{"compound": "reduced-density amorphous InGaZnO4 (ρ = 5.24 g cm⁻³)", "system": "O atom (bonded to 1 Ga and 3 Zn; 2.88 Å from the defect) at an O vacancy holding two H (charge 0; as two H on metals; the missing O was bonded to 2 In and 2 Zn; nearest metals Zn at 2.1 Å, In at 2.2 Å, Zn at 2.6 Å, In at 3.2 Å and Ga at 3.4 Å)", "method": "LAK on r²SCAN geometries", "remark": "such values missed their lab check; a learned potential made the glass; includes a lasting rearrangement of the glass", "¹⁷O quadrupole coupling C_Q (eQV_zz/h) [MHz]": -2.86}
{"compound": "W(110) (bcc, clean flat surface)", "system": "(1×1) surface cell", "method": "r²SCAN", "remark": "not checked against measurements", "R_inter (fraction of electrons reflected into another band)": 0.04}
{"compound": "clean ruthenium (0001) surface", "system": "isopropoxodimethylaluminium adsorbed on a full inhibitor layer of butanethiol (bound by BuSH → C4H9S* + ½ H2; 5.7 per nm²), cell footprint 1.57 nm²", "method": "r²SCAN+rVV10", "remark": "not checked against measurements", "adsorption energy of the intact molecule, negative when bound [eV]": -0.46}
{"compound": "OH-terminated amorphous SiO2 (4.1 OH nm⁻²)", "system": "reaction O-H* + HfCp(NMe2)3 → O-Hf(C5H5)(NMe2)2* + HNMe2 (HfCp(NMe2)3 = (cyclopentadienyl)tris(dimethylamido)hafnium) at a full inhibitor layer of trimethoxy(propyl)silane (bound by Si(nPr)(OMe)3 + H* → SiC5H13O2* + CH4O; 2.8 per nm²), cell footprint 1.45 nm²", "method": "HSE06-D3(BJ)//r²SCAN+rVV10", "remark": "not checked against measurements; a spectator ligand has slipped on or left its metal; one patch of a glass that a learned potential made; the slab has a lower form", "final-state energy with products adsorbed, relative to reactants at infinite separation [eV]": 2.44}
{"compound": "*Mo(NO) → *Mo + *NO on Mo(111)", "method": "rev-vdW-DF2", "remark": "this method puts whole depositions too far uphill", "reaction energy relative to isolated adsorbed species, without coadsorbate interactions [eV]": -0.21}
{"compound": "Σ25 (710)[001] symmetric tilt grain boundary in bcc Ta", "method": "PBEsol + SOC + Landauer transport", "remark": "the same calculation in r2SCAN missed its lab check", "specific resistance (resistance × area) [fΩ m²]": 0.436, "mean electron reflection probability [%]": 44.1, "G/A (Landauer) [×10¹⁵ S/m²]": 1.011}
{"compound": "Pt(cyclo[C(CH2)CHCHCHCH])(CH3)3 adsorbed on Si-terminated PtSi(011) (axes b < a < c)", "method": "r²SCAN+rVV10//rev-vdW-DF2", "remark": "the same calculation in rev-vdW-DF2 missed its lab check; a pose with a barely broken bond is lower; some starts fell apart, so it may be short-lived", "formation energy w.r.t. Pt(s) + CH4(g) + H2(g) [eV]": 9.21}
{"compound": "bare Ir(111)", "system": "H2 adsorbed, 1.02 nm² cell", "method": "r²SCAN+rVV10", "adsorption energy of the intact molecule, negative when bound [eV]": -0.05}
{"compound": "HfCuSi", "space_group": "Pnma", "system": "r2SCAN structure, axes b < a < c", "method": "r²SCAN", "mean Fermi velocity v_F [×10⁵ m/s]": 4.20}
{"compound": "an O vacancy near the interface of amorphous SiO2 on β-Ga2O3(-201)", "system": "1.4 Å into the amorphous SiO2 from interface 1, at a site bonded to 2 Si", "method": "r²SCAN", "remark": "one site in one model; a metastable level in HSE06; not converged with the cell's size; the same calculation in HSE06 missed its lab check", "(+2/+1) charge transition level above the VBM of β-Ga2O3 [eV]": 3.00}
{"compound": "buckled-dimer Si0.5Ge0.5(100)p(2×2) surface without adsorbates", "system": "S atom (in SH; bonded to H, and to Si of the surface) of reacted H2S (split into SH (on Si) and H (on Ge)), areal coverage of 0.82 per square nanometer", "method": "HSE06 ΔSCF on r²SCAN+rVV10 geometries", "remark": "not checked against measurements; one random arrangement of the alloy; other products may be lower", "S 2p3/2 XPS peak shift in binding energy, referenced to S with 2 bonded H neighbours in H2S vapour [eV]": -3.05}
{"compound": "clean α-Al2O3(0001) surface", "system": "ordered monolayer of the carboxylic acid C19H38O2 (R-COOH → RCOO* + H*, R = octadecyl, H* on a surface anion), packing density 2.56 molecules/nm², 1 per supercell", "method": "rev-vdW-DF2", "remark": "this kind of calculation missed its lab check; a surface atom has sunk, which raises the work function, and another form may be as low", "d_SAM (top uncoated-surface atom to top adsorbate atom, excl. H) [angstrom]": 14.2}
{"compound": "bare Si(001)-2×1", "system": "band of the symmetric Ge-H stretch of GeH2 bonded to Ge (one mode per cell) at the reacting site after the step Ge2H6(g) → Ge2H5* + H* (at neighbouring atoms of two dimers in one row (bare Si and bare Si)), cell covering 2.4 square nanometres", "method": "r²SCAN+rVV10", "remark": "the product may have lower forms", "average bond length for the stretching mode [angstrom]": 1.526, "Cartesian IFC between the bonded atoms in the bond direction [eV/Å²]": 16.4}
{"compound": "amorphous HfO2 with 6.7 OH per nm²", "system": "methoxo(methyl)bis(methylcyclopentadienyl)hafnium adsorbed on a full inhibitor layer of (dimethylamino)trimethylsilane (bound by SiMe3(NMe2) + H* → SiC3H9* + C2H7N; 2.5 per nm²), less one molecule per cell,, 1.19 nm² cell, gas at 10 Pa", "method": "transition-state theory on r²SCAN+rVV10", "remark": "not checked against measurements; one patch of a glass that a learned potential made; with estimated vibrations", "log10 θ_eq of the intact molecule at 250 °C, neglecting reactions": -4.9}
{"compound": "tetragonal YNiB4", "space_group": "No. 139", "system": "r2SCAN-relaxed structure", "method": "HSE06", "Sharvin conductance per unit area through the (001) plane [×10¹⁵ S/m²]": 0.318, "Sharvin conductance per unit area through the (100) plane [×10¹⁵ S/m²]": 0.327, "Sharvin conductance per unit area through the (110) plane [×10¹⁵ S/m²]": 0.319, "Sharvin conductance per unit area through the (101) plane [×10¹⁵ S/m²]": 0.339, "Sharvin conductance per unit area through the (111) plane [×10¹⁵ S/m²]": 0.333}
{"compound": "bare Cu(111)", "system": "reaction CH3S* + H2 → MeSH + H* at a full inhibitor layer of methanethiol (bound by MeSH → CH3S* + ½ H2; 6.1 per nm²), 1.48 nm² cell", "method": "RPBE//r²SCAN+rVV10", "remark": "r2SCAN+rVV10 missed its lab check on layers' densities and losses", "final-state energy with products adsorbed, relative to reactants at infinite separation [eV]": 0.65, "net reaction energy with reactants and products at infinite separation [eV]": 0.20, "annealed-surface reaction energy, separated reactants to separated products [eV]": -0.03, "ΔE_des (gaseous product) [eV]": -0.45}
{"compound": "electron-induced heterolytic cleavage PCl4 → PCl3⁺ + Cl⁻ in the gas phase", "method": "r²SCAN-D4//ωB97X-D3(BJ)", "remark": "not checked against measurements", "E_th (thermochemical, 0 K) [eV]": 7.17}
{"compound": "adsorbed SiF2 on Si/Ti-terminated Ti5Si3(0001)", "method": "r²SCAN+rVV10//rev-vdW-DF2", "remark": "the same calculation in rev-vdW-DF2 missed its lab check; run without spin, with rev-vdW-DF2's change with spin added; the program warned about an electronic state", "energy of adsorption (negative = exothermic) [eV]": -3.06, "formation energy taking HF(g), SiH4(g) and H2(g) as reference states [eV]": -3.91}
{"compound": "reaction Al(CH3)2Cl* → Al(CH3)2* + Cl* on Al-terminated θ-CuAl2(001) precovered with 15.7 Al per nm²", "system": "1.46 nm² of surface per periodic cell", "method": "rev-vdW-DF2", "remark": "this method puts whole depositions too far uphill; the surface itself rearranges", "reaction energy relative to isolated adsorbed species, without coadsorbate interactions [eV]": 0.11}
{"compound": "elementary reaction COOH* → CO* + OH* on the Sc–Si termination of ScSi(010) (indices for a cell with c < a < b)", "method": "r²SCAN+rVV10//rev-vdW-DF2", "remark": "the same calculation in rev-vdW-DF2 missed its lab check; the program warned about an electronic state; the saddle is mainly another motion than the bond's breaking", "forward activation barrier from the adsorbed reactant [eV]": 0.35}
{"compound": "single V atom on freestanding monolayer h-BN with one B vacancy", "method": "RPBE on r²SCAN+rVV10 geometries", "remark": "not checked against measurements; leaving the opening costs more", "energy barrier for passing through the monolayer from the landing site [eV]": 1.25}
{"compound": "gas-phase dissociation SbCl2(OEt) → SbCl(OEt) + Cl", "method": "PBE0-D3(BJ)//ωB97X-D3(BJ)", "remark": "not checked against measurements", "bond dissociation energy D_0 [eV]": 3.55}